{"compound": "Ru", "space_group": "P6_3/mmc", "system": "N-O interstitial pair, 96-site cell, pair separation 2.48 Å, 2 common host neighbours, N with 6 and O with 4 Ru neighbours", "method": "DFT (r2SCAN)", "remark": "not checked against measurements", "E_b (positive if bound) [eV]": -0.128}
{"compound": "Mo", "space_group": "Im-3m", "system": "Mn_Mo-C_i pair, 108-site supercell, pair separation 3.52 Å, 2 common host neighbors, C coordinated by 6 Mo", "method": "PBEsol on rescaled r2SCAN geometries", "remark": "not checked against measurements; the functionals find different magnetic states; the interaction reaches far, so further shells and periodic images may matter", "E_b (positive if bound) [eV]": 0.067}